Relaxed structures from a DFT study of Mo on Si's site at the Lomer edge dislocation in Si (Fd-3m)

They can include metastable forms and reference structures, such as a clean host or a free molecule. Learned potentials proposed many of the starting structures, and made any amorphous part.

The defect in the dipole's cell (MoSi559), relaxed in r2SCAN:
560
Lattice="19.118 -19.3038 -1.9265 19.1181 19.3038 1.9234 0 0 15.3992" pbc="T T T"
Si 19.195 -17.246 -0.001
Si 21.212 -15.865 -0.002
Si 17.396 -15.827 0.001
Si 15.874 -11.695 -0.014
Si 19.623 -11.731 -0.001
Si 23.462 -11.729 -0.004
Si 12.088 -11.614 -0.039
Si 25.444 -10.364 -0.003
Si 14.014 -10.334 -0.024
Si 17.766 -10.327 -0.008
Si 21.548 -10.337 -0.002
Si 8.275 -6.482 -0.006
Si 12.112 -6.48 -0.006
Si 15.82 -6.317 -0.006
Si 19.529 -6.191 -0.004
Si 23.401 -6.15 -0.004
Si 27.349 -6.024 -0.002
Si 31.271 -6.024 -0.002
Si 10.193 -5.243 -0.003
Si 6.494 -5.03 -0.004
Si 13.893 -5.028 -0.003
Si 17.572 -4.819 -0.004
Si 21.393 -4.799 -0.004
Si 25.294 -4.718 -0.005
Si 33.327 -4.72 -0.005
Si 29.309 -4.562 0.002
Si 8.999 -1.246 -0.001
Si 11.383 -1.247 0
Si 5.402 -0.766 -0.002
Si 14.977 -0.767 -0.001
Si 1.528 -0.704 -0.004
Si 18.854 -0.709 -0.001
Si 22.74 -0.655 -0.003
Si 35.894 -0.645 -0.008
Si 31.952 -0.489 0.014
Si 27.449 7.627 1.843
Si 18.85 -18.593 1.923
Si 17.585 -14.475 1.926
Si 21.394 -14.493 1.923
Si 19.536 -13.097 1.926
Si 23.394 -13.131 1.922
Si 15.833 -12.982 1.927
Si 10.19 -9.027 1.915
Si 14.034 -9.035 1.903
Si 17.776 -8.985 1.916
Si 21.552 -8.944 1.922
Si 25.447 -8.927 1.922
Si 29.31 -8.92 1.922
Si 8.266 -7.757 1.919
Si 12.12 -7.759 1.917
Si 15.877 -7.638 1.913
Si 19.621 -7.56 1.919
Si 23.471 -7.555 1.921
Si 27.373 -7.475 1.922
Si 10.191 -4 1.925
Si 6.582 -3.728 1.922
Si 13.802 -3.729 1.924
Si 17.384 -3.466 1.924
Si 21.217 -3.429 1.921
Si 25.183 -3.295 1.901
Si 33.448 -3.322 1.919
Si 29.307 -3.097 1.927
Si 8.504 -2.483 1.923
Si 11.88 -2.484 1.924
Si 4.984 -2.103 1.923
Si 15.398 -2.103 1.924
Si 19.194 -2.055 1.924
Si 23.059 -2.009 1.921
Si 35.554 -2.003 1.917
Si 31.538 -1.884 1.935
Si 27.086 -1.826 1.895
Si 7.934 1.894 1.924
Si 12.448 1.895 1.924
Si 3.934 2.022 1.924
Si 16.452 2.023 1.924
Si 20.314 2.058 1.924
Si 24.119 2.109 1.928
Si 34.537 2.109 1.938
Si 27.671 2.538 1.923
Si 10.191 3.112 1.924
Si 6.04 3.344 1.924
Si 14.343 3.343 1.924
Si 18.293 3.439 1.924
Si 22.125 3.464 1.926
Si 25.714 3.731 1.926
Si 32.941 3.732 1.938
Si 29.348 4.062 1.895
Si 8.253 7.488 1.923
Si 12.129 7.488 1.924
Si 16.037 7.574 1.924
Si 19.884 7.566 1.923
Si 23.613 7.639 1.933
Si 10.191 8.932 1.923
Si 14.056 8.94 1.923
Si 25.522 8.933 1.883
Si 17.957 8.96 1.923
Si 21.723 8.996 1.926
Si 29.308 8.99 1.914
Si 23.689 12.979 1.917
Si 19.973 13.114 1.923
Si 16.104 13.152 1.921
Si 18.108 14.506 1.922
Si 21.934 14.478 1.921
Si 31.005 2.523 2.064
Si 19.199 -17.248 3.848
Si 21.215 -15.864 3.848
Si 17.393 -15.836 3.848
Si 15.899 -11.667 3.848
Si 19.634 -11.727 3.849
Si 23.468 -11.727 3.847
Si 12.131 -11.549 3.849
Si 25.447 -10.362 3.848
Si 10.196 -10.291 3.849
Si 14.051 -10.288 3.849
Si 17.787 -10.309 3.848
Si 21.556 -10.331 3.849
Si 8.272 -6.486 3.849
Si 12.11 -6.49 3.848
Si 15.812 -6.331 3.848
Si 19.526 -6.195 3.847
Si 23.405 -6.142 3.84
Si 27.348 -6.026 3.847
Si 31.272 -6.026 3.845
Si 10.192 -5.25 3.849
Si 6.493 -5.031 3.848
Si 13.89 -5.034 3.848
Si 17.565 -4.829 3.848
Si 21.391 -4.801 3.846
Si 25.301 -4.706 3.835
Si 33.334 -4.73 3.842
Si 29.306 -4.564 3.847
Si 9.001 -1.248 3.849
Si 11.383 -1.249 3.849
Si 5.409 -0.77 3.849
Si 14.974 -0.768 3.848
Si 1.541 -0.712 3.849
Si 18.846 -0.709 3.848
Si 22.723 -0.659 3.848
Si 35.902 -0.664 3.849
Si 26.667 -0.525 3.846
Si 7.544 0.542 3.849
Si 12.839 0.542 3.849
Si 3.603 0.666 3.85
Si 16.782 0.668 3.848
Si 20.656 0.713 3.848
Si 24.531 0.772 3.849
Si 28.121 1.26 3.84
Si 10.192 4.575 3.849
Si 6.168 4.744 3.849
Si 14.217 4.743 3.849
Si 18.112 4.811 3.849
Si 21.93 4.821 3.85
Si 25.613 5.034 3.849
Si 8.23 6.04 3.849
Si 12.154 6.039 3.849
Si 16.109 6.171 3.849
Si 19.976 6.199 3.849
Si 23.681 6.316 3.849
Si 27.402 6.474 3.846
Si 31.235 6.48 3.849
Si 25.488 10.245 3.814
Si 21.725 10.326 3.85
Si 14.057 10.376 3.848
Si 17.956 10.353 3.847
Si 23.642 11.648 3.831
Si 16.036 11.742 3.845
Si 19.88 11.747 3.848
Si 12.129 11.828 3.848
Si 22.118 15.834 3.848
Si 18.28 15.881 3.844
Si 20.308 17.249 3.846
Si 31.967 -0.546 3.856
Si 34.098 0.77 3.853
Si 30.493 1.222 3.897
Si 33.025 5.04 3.854
Si 29.319 5.249 3.854
Si 18.85 -18.594 5.772
Si 17.585 -14.475 5.77
Si 21.394 -14.493 5.773
Si 19.535 -13.097 5.771
Si 23.395 -13.131 5.772
Si 15.833 -12.982 5.77
Si 10.19 -9.027 5.783
Si 14.034 -9.034 5.794
Si 17.777 -8.984 5.78
Si 21.557 -8.936 5.773
Si 25.446 -8.926 5.773
Si 29.31 -8.918 5.772
Si 8.265 -7.756 5.779
Si 12.12 -7.759 5.781
Si 15.878 -7.638 5.783
Si 19.622 -7.558 5.776
Si 23.478 -7.542 5.773
Si 27.371 -7.474 5.773
Si 10.193 -4.001 5.773
Si 6.584 -3.73 5.775
Si 13.802 -3.73 5.773
Si 17.383 -3.466 5.771
Si 21.214 -3.431 5.772
Si 25.169 -3.324 5.772
Si 33.468 -3.344 5.772
Si 29.315 -3.104 5.772
Si 8.505 -2.484 5.773
Si 11.881 -2.484 5.774
Si 4.988 -2.105 5.775
Si 15.397 -2.103 5.772
Si 19.192 -2.055 5.772
Si 23.055 -2.013 5.772
Si 35.571 -2.02 5.772
Si 27.065 -1.879 5.772
Si 31.577 -1.901 5.772
Si 7.936 1.894 5.774
Si 12.447 1.895 5.774
Si 3.937 2.022 5.774
Si 16.449 2.022 5.773
Si 20.308 2.057 5.773
Si 24.107 2.107 5.773
Si 34.522 2.107 5.771
Si 27.626 2.493 5.772
Si 31.005 2.48 5.772
Si 10.191 3.112 5.774
Si 6.042 3.344 5.774
Si 14.342 3.344 5.774
Si 18.29 3.439 5.773
Si 22.117 3.464 5.773
Si 25.702 3.733 5.772
Si 32.926 3.729 5.772
Si 29.321 3.994 5.772
Si 8.256 7.489 5.774
Si 12.129 7.489 5.774
Si 16.036 7.575 5.774
Si 19.879 7.568 5.773
Si 23.615 7.629 5.773
Si 27.383 7.75 5.772
Si 10.192 8.933 5.774
Si 14.056 8.941 5.774
Si 17.954 8.963 5.773
Si 21.724 8.989 5.773
Si 25.463 9.009 5.773
Si 23.704 12.956 5.771
Si 16.11 13.145 5.77
Si 19.974 13.115 5.771
Si 18.11 14.507 5.769
Si 21.946 14.463 5.771
Si 30.493 1.222 7.648
Si 19.195 -17.247 7.697
Si 21.211 -15.865 7.698
Si 17.396 -15.827 7.695
Si 15.874 -11.694 7.711
Si 19.624 -11.729 7.696
Si 23.462 -11.729 7.698
Si 12.088 -11.613 7.736
Si 25.444 -10.363 7.698
Si 14.015 -10.334 7.721
Si 17.767 -10.326 7.704
Si 21.55 -10.333 7.695
Si 8.275 -6.482 7.705
Si 12.112 -6.48 7.703
Si 15.821 -6.316 7.703
Si 19.53 -6.189 7.7
Si 23.407 -6.141 7.705
Si 27.349 -6.025 7.697
Si 31.272 -6.026 7.699
Si 10.193 -5.243 7.701
Si 6.494 -5.029 7.703
Si 13.894 -5.028 7.701
Si 17.573 -4.819 7.7
Si 21.395 -4.798 7.7
Si 25.302 -4.706 7.709
Si 33.333 -4.73 7.703
Si 29.307 -4.564 7.697
Si 9.001 -1.248 7.698
Si 11.383 -1.248 7.698
Si 5.409 -0.769 7.699
Si 14.974 -0.767 7.697
Si 1.541 -0.713 7.698
Si 18.846 -0.71 7.697
Si 22.722 -0.659 7.698
Si 35.902 -0.664 7.695
Si 26.667 -0.525 7.699
Si 31.967 -0.546 7.688
Si 7.544 0.543 7.699
Si 12.839 0.543 7.698
Si 3.603 0.667 7.699
Si 16.782 0.668 7.697
Si 20.655 0.712 7.697
Si 24.531 0.772 7.696
Si 34.098 0.77 7.69
Si 28.121 1.26 7.704
Si 10.192 4.575 7.699
Si 6.168 4.744 7.699
Si 14.217 4.743 7.699
Si 18.112 4.811 7.698
Si 21.93 4.822 7.697
Si 25.613 5.034 7.695
Si 33.026 5.04 7.69
Si 29.319 5.249 7.69
Si 8.23 6.04 7.699
Si 12.154 6.039 7.699
Si 16.109 6.171 7.699
Si 19.976 6.2 7.698
Si 23.681 6.316 7.696
Si 27.402 6.475 7.699
Si 31.236 6.48 7.694
Si 25.487 10.247 7.731
Si 21.723 10.329 7.696
Si 14.056 10.378 7.699
Si 17.955 10.354 7.699
Si 16.036 11.744 7.699
Si 23.641 11.651 7.714
Si 12.128 11.83 7.699
Si 19.877 11.751 7.697
Si 22.125 15.829 7.696
Si 18.293 15.87 7.698
Si 20.316 17.242 7.696
Si 31.005 2.523 9.48
Si 18.83 -18.583 9.627
Si 17.573 -14.472 9.622
Si 21.38 -14.495 9.624
Si 19.525 -13.096 9.619
Si 23.386 -13.134 9.624
Si 15.798 -13.016 9.635
Si 10.197 -9.035 9.633
Si 14.04 -9.029 9.63
Si 17.778 -8.985 9.625
Si 21.552 -8.945 9.623
Si 25.447 -8.927 9.622
Si 29.31 -8.919 9.623
Si 8.271 -7.761 9.628
Si 12.121 -7.759 9.626
Si 15.882 -7.635 9.626
Si 19.623 -7.56 9.624
Si 23.471 -7.555 9.623
Si 27.373 -7.475 9.622
Si 10.192 -3.994 9.625
Si 6.582 -3.724 9.626
Si 13.803 -3.724 9.624
Si 17.387 -3.461 9.624
Si 21.219 -3.427 9.625
Si 25.184 -3.295 9.643
Si 33.448 -3.322 9.626
Si 29.307 -3.097 9.618
Si 8.504 -2.478 9.625
Si 11.881 -2.48 9.625
Si 4.983 -2.1 9.626
Si 15.399 -2.099 9.623
Si 19.197 -2.052 9.624
Si 23.06 -2.008 9.625
Si 35.554 -2.003 9.627
Si 31.538 -1.884 9.609
Si 27.086 -1.826 9.649
Si 7.934 1.895 9.624
Si 12.448 1.895 9.623
Si 3.933 2.022 9.624
Si 16.452 2.023 9.623
Si 20.313 2.058 9.622
Si 24.119 2.109 9.618
Si 34.537 2.109 9.605
Si 27.671 2.538 9.62
Si 10.191 3.112 9.624
Si 6.04 3.344 9.624
Si 14.343 3.344 9.623
Si 18.293 3.44 9.623
Si 22.125 3.464 9.62
Si 25.713 3.732 9.619
Si 32.941 3.732 9.606
Si 29.348 4.062 9.649
Si 8.253 7.489 9.624
Si 12.129 7.489 9.624
Si 16.037 7.575 9.624
Si 19.883 7.568 9.623
Si 23.612 7.64 9.612
Si 10.191 8.933 9.624
Si 14.056 8.941 9.624
Si 17.956 8.962 9.625
Si 21.722 8.998 9.619
Si 29.307 8.99 9.63
Si 23.689 12.98 9.63
Si 16.108 13.145 9.628
Si 19.973 13.115 9.626
Si 18.109 14.507 9.628
Si 21.934 14.479 9.627
Si 27.449 7.628 9.702
Si 25.521 8.934 9.661
Si 30.514 1.374 11.416
Si 19.081 -17.224 11.548
Si 21.148 -15.864 11.547
Si 17.258 -15.789 11.548
Si 15.884 -11.69 11.548
Si 19.626 -11.734 11.547
Si 23.464 -11.729 11.547
Si 12.123 -11.621 11.548
Si 25.445 -10.363 11.547
Si 14.028 -10.323 11.548
Si 17.774 -10.325 11.548
Si 21.55 -10.338 11.547
Si 8.275 -6.48 11.549
Si 12.112 -6.479 11.548
Si 15.82 -6.317 11.548
Si 19.529 -6.191 11.548
Si 23.401 -6.15 11.548
Si 27.349 -6.024 11.546
Si 31.271 -6.024 11.547
Si 10.193 -5.242 11.549
Si 6.493 -5.029 11.549
Si 13.894 -5.028 11.549
Si 17.572 -4.82 11.548
Si 21.393 -4.8 11.548
Si 25.294 -4.718 11.549
Si 29.309 -4.562 11.542
Si 9 -1.243 11.549
Si 11.383 -1.245 11.549
Si 14.978 -0.765 11.548
Si 18.855 -0.706 11.548
Si 22.741 -0.654 11.549
Si 31.951 -0.489 11.53
Si 7.538 0.544 11.549
Si 12.84 0.545 11.549
Si 3.592 0.669 11.55
Si 16.786 0.67 11.548
Si 20.666 0.716 11.547
Si 24.555 0.782 11.544
Si 34.08 0.788 11.526
Si 10.189 4.575 11.549
Si 6.161 4.743 11.549
Si 14.218 4.742 11.549
Si 18.115 4.811 11.547
Si 21.939 4.82 11.545
Si 25.61 5.083 11.509
Si 8.226 6.039 11.549
Si 12.154 6.039 11.549
Si 16.11 6.171 11.549
Si 19.981 6.198 11.548
Si 23.669 6.341 11.535
Si 21.725 10.325 11.548
Si 14.056 10.376 11.549
Si 19.879 11.747 11.55
Si 12.129 11.828 11.55
Si 33.327 -4.719 11.55
Si 5.402 -0.764 11.551
Si 1.526 -0.701 11.555
Si 35.893 -0.645 11.552
Si 26.732 -0.449 11.602
Si 28.182 1.408 11.62
Si 32.982 4.997 11.558
Si 27.575 6.273 11.622
Si 31.147 6.369 11.571
Si 25.48 10.258 11.558
Si 17.955 10.353 11.551
Si 16.035 11.743 11.552
Si 23.634 11.657 11.551
Si 22.114 15.842 11.552
Si 18.28 15.882 11.553
Si 20.304 17.254 11.552
Si 29.43 4.832 11.838
Si 18.832 -18.586 13.47
Si 17.572 -14.472 13.473
Si 21.38 -14.495 13.47
Si 19.525 -13.097 13.475
Si 23.386 -13.134 13.47
Si 15.798 -13.016 13.461
Si 10.197 -9.035 13.464
Si 14.039 -9.029 13.466
Si 17.778 -8.986 13.471
Si 21.552 -8.946 13.472
Si 25.447 -8.926 13.472
Si 29.31 -8.919 13.472
Si 8.271 -7.761 13.469
Si 12.121 -7.759 13.47
Si 15.882 -7.635 13.471
Si 19.622 -7.561 13.472
Si 23.471 -7.556 13.472
Si 27.374 -7.474 13.472
Si 10.192 -3.995 13.473
Si 6.582 -3.725 13.473
Si 13.803 -3.724 13.473
Si 17.387 -3.46 13.472
Si 21.218 -3.427 13.472
Si 25.17 -3.316 13.472
Si 33.443 -3.311 13.472
Si 29.31 -3.107 13.472
Si 8.504 -2.479 13.473
Si 11.881 -2.479 13.473
Si 4.983 -2.102 13.474
Si 15.4 -2.1 13.472
Si 19.197 -2.052 13.472
Si 23.06 -2.009 13.472
Si 35.558 -2.004 13.472
Si 27.08 -1.874 13.472
Si 31.535 -1.856 13.472
Si 31.832 1.329 13.472
Si 7.918 1.897 13.474
Si 12.445 1.895 13.474
Si 3.89 2.028 13.474
Si 16.452 2.022 13.474
Si 20.312 2.056 13.473
Si 24.101 2.083 13.473
Si 34.254 2.163 13.471
Si 27.544 2.841 13.471
Mo 29.868 2.784 13.472
Si 10.183 3.113 13.474
Si 6.016 3.345 13.474
Si 14.342 3.344 13.474
Si 18.293 3.441 13.473
Si 22.121 3.466 13.473
Si 32.43 3.76 13.472
Si 25.539 3.854 13.472
Si 8.254 7.488 13.474
Si 12.129 7.488 13.474
Si 16.037 7.574 13.474
Si 19.883 7.566 13.473
Si 23.615 7.634 13.472
Si 27.423 7.652 13.472
Si 10.191 8.932 13.474
Si 14.056 8.94 13.474
Si 17.956 8.96 13.474
Si 21.725 8.992 13.473
Si 25.506 8.953 13.472
Si 29.321 8.97 13.472
Si 23.69 12.979 13.473
Si 19.972 13.115 13.474
Si 16.104 13.152 13.476
Si 18.108 14.507 13.475
Si 21.934 14.478 13.473
Si 29.431 4.831 15.105
Si 26.732 -0.449 15.342
Si 28.182 1.409 15.323
Si 27.576 6.272 15.322
Si 7.538 0.542 15.399
Si 12.84 0.543 15.399
Si 3.593 0.668 15.399
Si 16.786 0.668 15.398
Si 20.665 0.715 15.399
Si 24.554 0.781 15.401
Si 34.081 0.788 15.417
Si 10.189 4.575 15.399
Si 6.16 4.743 15.398
Si 14.218 4.742 15.399
Si 18.115 4.811 15.399
Si 21.94 4.82 15.401
Si 32.982 4.997 15.385
Si 25.611 5.082 15.435
Si 8.226 6.038 15.398
Si 12.154 6.038 15.398
Si 16.11 6.17 15.399
Si 19.982 6.197 15.398
Si 23.671 6.34 15.409
Si 31.147 6.369 15.372
Si 21.724 10.326 15.397
Si 25.48 10.258 15.387
Si 14.056 10.377 15.398
Si 17.954 10.354 15.398
Si 16.035 11.744 15.398
Si 19.878 11.747 15.398
Si 23.634 11.657 15.394
Si 12.128 11.83 15.398
Si 22.115 15.839 15.397
Si 18.281 15.879 15.398
Si 20.304 17.25 15.397
Si 30.514 1.374 15.528
